{"formula": "clean amorphous InGaZnO4", "case": "surface Zn atom (bonded to 3 O, and to O of the adsorbate; 1.6 Å below the adsorbate-free surface's top heavy atom) beside adsorbed atomic O, θ = 0.86 nm⁻²", "xc": "r2SCAN on r2SCAN+rVV10 geometries", "remark": "one small patch, and a learned potential made the glass; a bond of the surface opens", "Zn Bader charge (ground state) [e]": 1.32, "Bader charge of Zn with the core hole (hole charge included) [e]": 1.89}
{"formula": "wurtzite zinc oxide", "sg": "P63mc", "case": "defect pair of Zn-site Na and Zn-site Si, in the q = +1 charge state", "xc": "DFT-r2SCAN", "q_Bader(Zn) averaged over 2 atoms 3.6 Å from the defect center [e]": 1.27, "q_Bader(Zn) averaged over 5 atoms 4.3 Å from the defect center [e]": 1.28}